DFT results

Task: estimate the r2SCAN meta-GGA result for a Ga atom (bonded to 4 O; 4.00 Å from the defect) at an O vacancy (charge 0; the missing O was bonded to 2 In and 1 Ga; nearest metals Ga at 1.7 Å, In at 1.9 Å, In at 2.0 Å, Ga at 3.7 Å and In at 3.7 Å) in amorphous In-Ga oxide (In:Ga = 1:1) (remark: not checked against measurements; a learned potential made the glass; the structure isn't a minimum in HSE06; with the core hole its sign may differ).
Answer: initial-state chemical shift of the Ga 1s binding energy from its mean in the defect-free film 0.04 eV and initial-state Ga 1s core-level binding energy shift relative to the same atom in the defect-free structure -0.03 eV

Q: What does HSE06 on r2SCAN geometries give for a Ga atom (bonded to 5 O; 3.48 Å from the defect) at an O vacancy (charge 0; the missing O was bonded to 3 Ga; nearest metals Ga at 1.5 Å, Ga at 1.7 Å, Ga at 2.7 Å, Zn at 3.1 Å and Zn at 3.2 Å) in a-GaZnO (Ga:Zn = 1:1) (remark: such values missed their lab check; a learned potential made the glass)?
A: The ⁷¹Ga QCC (C_Q) is 17.1 MHz.